DFT results

Within r²SCAN, an O atom (bonded to 2 In and 2 Ga; 2.57 Å from the defect) at an O vacancy holding one H (charge -1; as H on metal; the missing O was bonded to 2 In and 1 Ga; nearest metals Ga at 1.5 Å, In at 2.0 Å, In at 2.6 Å, In at 3.2 Å and Ga at 3.2 Å) in a-InGaO (In:Ga = 2:1) (remark: such values missed their lab check; a learned potential made the glass; it may ionize in a larger cell; metals trap two of the electrons, and in HSE06 such forms are almost never as stable as charge +1) is found to have a quadrupole coupling C_Q of ¹⁷O of 2.10 MHz and a field-gradient asymmetry η of 0.79.
Within LAK on r2SCAN geometries, an O atom (bonded to 4 In; to 3 In without the defect; 3.22 Å from the defect) at interstitial H (charge -1; as a hydroxyl; nearest metals In at 2.4 Å, In at 2.5 Å, In at 2.7 Å, In at 2.9 Å and Ga at 3.2 Å) in amorphous In-Ga-Zn oxide (In:Ga:Zn = 10:1:1) (remark: such values missed their lab check; a learned potential made the glass; it may ionize in a larger cell; metals trap two of the electrons, and in HSE06 such forms are almost never as stable as charge +1; includes a lasting rearrangement of the glass) is found to have a quadrupole coupling C_Q of ¹⁷O of -1.84 MHz.